[r2SCAN+rVV10] clean W(110), reaction Ru(tmm)(CO)3 → C7H5O3Ru* + H* (by C-H scission; Ru(tmm)(CO)3 = tricarbonyl(trimethylenemethane)ruthenium) at a full inhibitor layer of butanethiol (bound by BuSH → C4H9* + S* + ½ H2; 2.7 per nm²), A = 1.48 nm² per cell (remark: not checked against measurements; the inhibitors move aside, over an unknown barrier): reaction energy from the separated reactants to the adsorbed products = -0.31 eV
[DFT (r2SCAN)] wurtzite ZnO with Ca on 25% of the cation sites, (0001) film at 0% biaxial strain, one quasi-random Zn36Ca12O48 cell (remark: not checked against measurements): ε_⊥(0) relative to c at fixed strain = 8.42, low-frequency dielectric constant for E ∥ c, clamped cell = 10.42
[DFT (r2SCAN)] N_O in amorphous Ga-Zn oxide (Ga:Zn = 2:1), O site coordinated by two Ga (1.94, 2.13 Å) and two Zn (1.97, 1.98 Å) in the pristine host (remark: a learned potential made the glass; not checked against measurements, and a related check on crystals missed; one site in one model): reaction energy ΔE for V_O (charge 0) + ½N2 → filled site (charge -1) with E_F at the conduction band minimum (negative if favourable) = -1.10 eV, reaction energy ΔE for V_O (charge +2) + ½N2 → filled site (charge -1) with E_F at the conduction band minimum (negative if favourable) = -1.34 eV
[rev-vdW-DF2] 2D heterojunction of monolayer MoS2 and polar α-In2Se3-structured monolayer Ga2S3, 2×2 on √3×√3 cells, rotated by 30°, the polar layer strained to fit, as the polar layer's dipole switches from away from MoS2 to toward it (remark: not checked against measurements): energy difference per unit area (final minus initial) = 0.74 meV/Å^2, change in electrostatic potential difference (top vacuum minus bottom vacuum) = 2.677 V, mean electrostatic potential shift Δφ at the atoms of MoS2 minus that at the atoms of the polar layer = 1.300 V
[DFT (r2SCAN)] cubic GaP, Ta in an interstitial position (remark: the spin is unsure; a lower state may be missing; this charge state isn't settled): on-site magnetic moment of Ta in the +4 charge state, integrated over the PAW sphere = 0.39 Bohr magnetons, on-site magnetic moment of Ta in the +2 charge state, integrated over the PAW sphere = 1.39 Bohr magnetons, on-site magnetic moment of Ta in the +1 charge state, integrated over the PAW sphere = 0.90 Bohr magnetons, on-site magnetic moment of Ta in the 0 charge state, integrated over the PAW sphere = 0.46 Bohr magnetons
[LAK on r2SCAN geometries] amorphous indium gallium zinc oxide with an atomic ratio of In:Ga:Zn = 4:1:1, In atom (bonded to 5 O; to 4 O without the defect; 3.97 Å from the defect) at an O vacancy (charge +2; the missing O was bonded to 2 In and 2 Ga; nearest metals Ga at 2.2 Å, In at 2.3 Å, In at 2.5 Å, Ga at 2.8 Å and Zn at 3.3 Å) (remark: such values missed their lab check, which had only other elements; a learned potential made the glass; includes a lasting rearrangement of the glass): ¹¹⁵In quadrupolar coupling constant C_Q = -366 MHz
[transition-state theory on HSE06-D3(BJ)//r2SCAN+rVV10] amorphous HfO2 with 6.7 OH/nm², reaction O-H* + HfCl4 → O-HfCl3* + HCl at a full inhibitor layer of trimethoxy(phenyl)silane (bound by SiPh(OMe)3 + H* → SiC8H11O2* + CH4O; 2.5 per nm²), 1.19 nm² surface unit cell, gas-phase pressure of 10 Pa (remark: not checked against measurements; an unconfirmed saddle; one patch of a glass that a learned potential made; other bonds change too; with estimated vibrations): log10(net TOF / s⁻¹) at 150 °C, without competing reactions = -5.3, log10(net TOF / s⁻¹) at 250 °C, without competing reactions = -4.6, log10(net TOF / s⁻¹) at 350 °C, without competing reactions = -4.2
[LAK + Boltzmann transport with a constant mean free path] ISe8Ta2 (I422, #97), relaxed using the r2SCAN functional (remark: the same calculation in r2SCAN missed its lab check; without dispersion, so weakly bound layers or chains may lie too far apart; the mean Hall coefficient's sign depends on the scattering that is assumed; may not be converged; so anisotropic that a polycrystal's value can lie far from the mean; numerically unsure, as it hardly conducts in one direction): ordinary R_H (B ∥ a, B → 0, 295 K) = 22.5 ×10⁻¹⁰ m³/C, low-field ordinary Hall coefficient R_H at 295 K for B ∥ c = -367 ×10⁻¹⁰ m³/C, ordinary R_H at 295 K (low-field limit, directional average, negative if electron-like) = -107 ×10⁻¹⁰ m³/C
[ωB97M-V//ωB97X-D3(BJ)] dissociative electron capture by gaseous SiFCl3 to give SiFCl2⁻ and atomic chlorine (remark: not checked against measurements): thermochemical threshold E_th(0 K) = 1.95 eV
[B2GP-PLYP-D3(BJ)//ωB97X-D3(BJ)] the gas-phase dissociation AlH2Cl → AlH2 + Cl (remark: not checked against measurements): BDE at 0 K = 5.09 eV
[r2SCAN+rVV10//rev-vdW-DF2] iPr-amd* + H2O* → HiPr-amd* + OH* on the Co(0001) surface, HiPr-amd: N,N'-diisopropylacetamidine, iPr-amd: N,N'-diisopropylacetamidinate (remark: not checked against measurements): reaction energy at infinite separation of the adsorbed species = -0.29 eV
[r2SCAN-D4//ωB97X-D3(BJ)] gaseous CuF2, name: copper difluoride (remark: an electronic state is unsure): first vertical ionization energy = 12.23 eV